Calculations on a B-on-N antisite (B_N) in h-BN (space group P6_3/mmc) (M_tot = 1 μ_B at q = -1, M_tot = 0 μ_B at q = -2) with hybrid DFT (HSE06) (remark: one vibration describes it poorly; such barriers missed their lab check, and real ones can be far lower) yield a ΔE_b for electron capture, q = -1 (classical, from potential energy curves along the configuration coordinate) of 0.00 eV and a nonradiative electron capture barrier in the Marcus approximation, charge state -1 before capture of 0.00 eV.
With DFT (r2SCAN), we obtain for Ta incorporated on the Hf sublattice (Ta_Hf) in ordered Hf0.5Zr0.5O2 (space group Pc) (M_tot = 1 μ_B at q = 0, M_tot = 2 μ_B at q = -1) (remark: from an extrapolated curve; such barriers missed their lab check, and real ones can be far lower) a ΔE_b for electron capture, q = 0 (classical, from potential energy curves along the configuration coordinate) of 0.05 eV and a nonradiative electron capture barrier in the Marcus approximation, charge state 0 before capture of 0.06 eV.
Calculations on a vacant Ti site (Va_Ti) in anatase TiO2 (space group I4_1/amd) (spin-polarized, total moment 1 μB at charge state -1 and 0 μB at charge state -2, not the lowest-energy structure but a metastable one at charge state -1) with hybrid DFT (HSE06) (remark: one charge is never the lowest (negative U); the carrier changes its orbital on the way; such barriers missed their lab check, and real ones can be far lower) yield a ΔE_b for electron capture, q = -1 (classical, from potential energy curves along the configuration coordinate) of 0.00 eV and a nonradiative electron capture barrier in the Marcus approximation, charge state -1 before capture of 0.00 eV.
Calculations on Sb incorporated on the Zn sublattice (Sb_Zn) in wurtzite ZnO (M_tot = 1 μ_B at q = +2, M_tot = 0 μ_B at q = +1) with DD-r2SCAN (remark: one charge is never the lowest (negative U); such barriers missed their lab check, and real ones can be far lower) yield a ΔE_b for electron capture, q = +2 (classical, from potential energy curves along the configuration coordinate) of 0.26 eV, a nonradiative electron capture barrier in the Marcus approximation, charge state +2 before capture of 0.11 eV, a classical barrier to hole trapping by the defect in charge state +1, from configuration-coordinate curves of 0.26 eV and a ΔE_b for h⁺ capture (Marcus), initial charge state +1 of 0.28 eV.
With HISS, we obtain for a vacancy–In defect pair (Va_Ge–In_Ge) in diamond-cubic Ge (space group Fd-3m) (M_tot = 1 μ_B at q = 0, M_tot = 0 μ_B at q = -1) (remark: it has rearranged away from the named sites; the spin is unsure; from an extrapolated curve; such barriers missed their lab check, and real ones can be far lower) a classical barrier to hole trapping by the defect in charge state -1, from configuration-coordinate curves of 0.60 eV.
Calculations on Os incorporated on the Al sublattice (Os_Al) in 2H-AlN (M_tot = 1 μ_B at q = +2, M_tot = 0 μ_B at q = +1) with DD-r2SCAN (remark: from an extrapolated curve; such barriers missed their lab check, and real ones can be far lower) yield a classical barrier to hole trapping by the defect in charge state +1, from configuration-coordinate curves of 0.53 eV.
With DFT (r2SCAN), we obtain for P on O's site in beta-Ga2O3 (space group C2/m) (on the O site with 4 Ga neighbours at a mean 2.01 Å, net spin 1 μB at charge +4 and 0 μB at charge +3) (remark: it has rearranged away from the named sites; one charge is never the lowest (negative U); the same atoms are lower as another defect; an unsure charge correction; one vibration describes it poorly; from an extrapolated curve; such barriers missed their lab check, and real ones can be far lower) a ΔE_b for electron capture, q = +4 (classical, from potential energy curves along the configuration coordinate) of 0.13 eV.
With DFT (r2SCAN), we obtain for a H–C defect pair (H_i–C_i) in 4H-SiC (spin-polarized, total moment 1 μB at charge state 0 and 0 μB at charge state -1, not the lowest-energy structure but a metastable one at charge state -1) (remark: such barriers missed their lab check, and real ones can be far lower) a ΔE_b for electron capture, q = 0 (classical, from potential energy curves along the configuration coordinate) of 0.00 eV and a nonradiative electron capture barrier in the Marcus approximation, charge state 0 before capture of 0.00 eV.
Calculations on Se incorporated on the O sublattice (Se_O) in monoclinic ZrO2 (space group P2_1/c) (3-coordinate O site, mean O–Zr bond length 2.09 Å, spin-only moments 1 μB (charge +3) and 0 μB (charge +2)) with DFT (r2SCAN) (remark: it has rearranged away from the named sites; one charge is never the lowest (negative U); the host also self-traps holes; such barriers missed their lab check, and real ones can be far lower) yield a classical barrier to hole trapping by the defect in charge state +2, from configuration-coordinate curves of 0.00 eV and a ΔE_b for h⁺ capture (Marcus), initial charge state +2 of 0.01 eV.
With DFT (r2SCAN), we obtain for a H–Zn defect pair (H_i–Zn_In) in cubic In2O3 (at the In site with 6 O neighbors (average distance 2.19 Å), spin moment 1 μB in the +1 charge state and 0 μB in the 0 charge state, with the 0 charge state in a metastable structure) (remark: the host also self-traps holes; from an extrapolated curve; such barriers missed their lab check, and real ones can be far lower) a classical barrier to hole trapping by the defect in charge state 0, from configuration-coordinate curves of 0.04 eV and a ΔE_b for h⁺ capture (Marcus), initial charge state 0 of 0.05 eV.
Calculations on F in an interstitial position (F_i) in alpha-quartz SiO2 (M_tot = 1 μ_B at q = 0, M_tot = 0 μ_B at q = -1) with DFT (r2SCAN) (remark: from an extrapolated curve; such barriers missed their lab check, and real ones can be far lower) yield a classical barrier to hole trapping by the defect in charge state -1, from configuration-coordinate curves of 0.06 eV and a ΔE_b for h⁺ capture (Marcus), initial charge state -1 of 0.00 eV.
With DFT (r2SCAN), we obtain for a F–F defect pair (F_i–F_i) in InGaZnO4 (space group P2/m) (cation-ordered cell, M = 1 μB at charge -1, M = 0 μB at charge -2, metastable structure in charge state -2) (remark: one charge is never the lowest (negative U); such barriers missed their lab check, and real ones can be far lower) a ΔE_b for electron capture, q = -1 (classical, from potential energy curves along the configuration coordinate) of 0.01 eV, a nonradiative electron capture barrier in the Marcus approximation, charge state -1 before capture of 0.00 eV and a ΔE_b for h⁺ capture (Marcus), initial charge state -2 of 0.02 eV.
Calculations on Al incorporated on the Y sublattice (Al_Y) in cubic Y2O3 (space group Ia-3) (6-coordinate Y site, mean Y–O bond length 2.28 Å, spin-only moments 1 μB (charge +1) and 0 μB (charge 0)) with HISS (remark: the host also self-traps holes; from an extrapolated curve; such barriers missed their lab check, and real ones can be far lower) yield a classical barrier to hole trapping by the defect in charge state 0, from configuration-coordinate curves of 0.00 eV.
Calculations on a vacancy–Sc defect pair (Va_O–Sc_Hf) in monoclinic HfO2 (at the O site with 3 Hf neighbors (average distance 2.08 Å), spin moment 1 μB in the 0 charge state and 0 μB in the -1 charge state, with the -1 charge state in a metastable structure) with DFT (r2SCAN) (remark: such barriers missed their lab check, and real ones can be far lower) yield a ΔE_b for electron capture, q = 0 (classical, from potential energy curves along the configuration coordinate) of 0.00 eV and a nonradiative electron capture barrier in the Marcus approximation, charge state 0 before capture of 0.00 eV.
Calculations on Hg incorporated on the Ti sublattice (Hg_Ti) in tetragonal SrTiO3 (M_tot = 1 μ_B at q = -1, M_tot = 0 μ_B at q = -2) with DD-r2SCAN (remark: one charge is never the lowest (negative U); the carrier changes its orbital on the way; depends on the cell's size; may include a distortion of the host itself; such barriers missed their lab check, and real ones can be far lower) yield a ΔE_b for electron capture, q = -1 (classical, from potential energy curves along the configuration coordinate) of 0.52 eV, a nonradiative electron capture barrier in the Marcus approximation, charge state -1 before capture of 0.54 eV and a ΔE_b for h⁺ capture (Marcus), initial charge state -2 of 0.01 eV.
Calculations on Au incorporated on the Ge sublattice (Au_Ge) in rutile GeO2 (M_tot = 1 μ_B at q = 0, M_tot = 2 μ_B at q = -1) with hybrid DFT (HSE06) (remark: such barriers missed their lab check, and real ones can be far lower) yield a ΔE_b for electron capture, q = 0 (classical, from potential energy curves along the configuration coordinate) of 0.00 eV, a nonradiative electron capture barrier in the Marcus approximation, charge state 0 before capture of 0.00 eV and a ΔE_b for h⁺ capture (Marcus), initial charge state -1 of 0.48 eV.
With DD-r2SCAN, we obtain for Si incorporated on the Al sublattice (Si_Al) in sapphire (Al2O3) (spin-polarized, total moment 1 μB at charge state 0 and 0 μB at charge state -1, not the lowest-energy structure but a metastable one at charge state 0) (remark: it has rearranged away from the named sites; one charge is never the lowest (negative U); such barriers missed their lab check, and real ones can be far lower) a ΔE_b for electron capture, q = 0 (classical, from potential energy curves along the configuration coordinate) of 0.13 eV and a nonradiative electron capture barrier in the Marcus approximation, charge state 0 before capture of 0.12 eV.
Calculations on C incorporated on the O sublattice (C_O) in hexagonal La2O3 (M_tot = 1 μ_B at q = -1, M_tot = 0 μ_B at q = -2) with hybrid DFT (HSE06) (remark: such barriers missed their lab check, and real ones can be far lower) yield a ΔE_b for electron capture, q = -1 (classical, from potential energy curves along the configuration coordinate) of 0.28 eV and a nonradiative electron capture barrier in the Marcus approximation, charge state -1 before capture of 0.27 eV.
Calculations on an O–B defect pair (O_N–B_Si) in β-Si3N4 (at the N site with 3 Si neighbors (average distance 1.74 Å), spin moment 1 μB in the -1 charge state and 0 μB in the -2 charge state, with the -2 charge state in a metastable structure) with hybrid DFT (HSE06) (remark: one charge is never the lowest (negative U); the pair isn't bound at some charges; from an extrapolated curve; such barriers missed their lab check, and real ones can be far lower) yield a classical barrier to hole trapping by the defect in charge state -2, from configuration-coordinate curves of 2.25 eV.
Calculations on a F–C defect pair (F_i–C_i) in diamond cubic Si (space group Fd-3m) (M_tot = 1 μ_B at q = 0, M_tot = 0 μ_B at q = -1) with DFT (r2SCAN) (remark: from an extrapolated curve; such barriers missed their lab check, and real ones can be far lower) yield a classical barrier to hole trapping by the defect in charge state -1, from configuration-coordinate curves of 0.69 eV.
With HISS, we obtain for a Li–B defect pair (Li_Ga–B_Ga) in wurtzite GaN (M_tot = 0 μ_B at q = 0, M_tot = 1 μ_B at q = -1) (remark: the same atoms are lower as another defect; a lower electronic state was found; the carrier changes its orbital on the way; one vibration describes it poorly; such barriers missed their lab check, and real ones can be far lower) a classical barrier to hole trapping by the defect in charge state -1, from configuration-coordinate curves of 0.49 eV.
Calculations on P on Ge's site next to a vacancy of Si in zinc-blende SiGe (space group F-43m) (an ordered alloy, net spin 1 μB at charge 0 and 2 μB at charge -1) with hybrid DFT (HSE06) (remark: the spin is unsure; such barriers missed their lab check, and real ones can be far lower) yield a ΔE_b for electron capture, q = 0 (classical, from potential energy curves along the configuration coordinate) of 0.44 eV, a nonradiative electron capture barrier in the Marcus approximation, charge state 0 before capture of 0.32 eV and a ΔE_b for h⁺ capture (Marcus), initial charge state -1 of 0.14 eV.
With DD-r2SCAN, we obtain for a H–Ge defect pair (H_i–Ge_C) in C (space group Fd-3m) (M_tot = 0 μ_B at q = +1, M_tot = 1 μ_B at q = 0) (remark: it has rearranged away from the named sites; the pair isn't bound at some charges; from an extrapolated curve; such barriers missed their lab check, and real ones can be far lower) a ΔE_b for electron capture, q = +1 (classical, from potential energy curves along the configuration coordinate) of 2.11 eV.
With HISS, we obtain for Sb on Ga's site in zinc-blende GaAs (space group F-43m) (net spin 0 μB at charge +2 and 1 μB at charge +1) (remark: from an extrapolated curve; such barriers missed their lab check, and real ones can be far lower) a ΔE_b for electron capture, q = +2 (classical, from potential energy curves along the configuration coordinate) of 0.41 eV.